## Ti2TaRuAl4 intermetallic (Pmm2), V(Al)^0 defect (site 1 of 4), 32-atom supercell
r2SCAN results
avg. 1NN radial relaxation around the defect (+ outward, − inward): -0.034 Å
greatest distance moved by any host atom: 0.172 Å

## Pd6CuIn intermetallic (P4/mmm)
r2SCAN+rVV10 results
D(E) averaged from about 0.4 eV below to about 0.4 eV above EF: 0.821 states/eV per atom

## strontium iridium nickel oxide Sr2IrNiO6 (I4/m)
HSE06 results
theoretical maximum bandgap in the neighbourhood of the Fermi energy: 1.538 eV
theoretical energy gap between occupied and unoccupied states: 1.538 eV
maximum site-projected spin moment: 1.791 μ_B

## CrTa2S5Se (Cm), atomically thin sheet, 1 layer thick
r2SCAN results
D(E) averaged from about 0.2 eV below to about 0.2 eV above EF: 0.365 states/eV per atom
spin polarization near the Fermi level: -100 %
maximum site-projected spin moment: 2.259 μ_B

## MgPd2Zn intermetallic (P4/mmm)
r2SCAN results
lattice parameter a: 2.967 Å
c: 6.729 Å

## lanthanum gold sulfide La3AuS6 (P-1), (110)-oriented surface, d_slab = 14.2 Å
PBEsol+D3 results
remark: doubtful: it includes the strain energy of another functional's geometry
γ_surf: 0.8 J/m²

## Sc5TiIn6 (Immm), (001) surface, 13.3 Å film
SOGGA results
remark: doubtful: it includes the strain energy of another functional's geometry
γ_surf: 1.1 J/m²

## Y4ZnGa3 intermetallic (Imm2), (010)-oriented surface, d_slab = 10.7 Å
r2SCAN+SOC results
remark: doubtful: it includes the strain energy of another functional's geometry
γ_surf: 1.4 J/m²

## MnRu5Al10 intermetallic (I4mm)
PET-OMat-S (machine-learned potential) results
speed of sound (shear waves, polycrystal): 3.833 km/s
Debye temperature from elastic constants: 528.0 K

## Ti5IrGa2 intermetallic (I4/mmm), (100)-oriented surface, d_slab = 6.8 Å
PBEsol results
γ_surf: 2.1 J/m²

## TaSn2 intermetallic (I4/mcm), Al(Sn) defect, site fraction 1/16
SevenNet-0 (machine-learned potential) results
substitution energy: 0.1 eV

## YI3 (yttrium triiodide) (R-3)
HSE12s results
theoretical band gap: 4.0 eV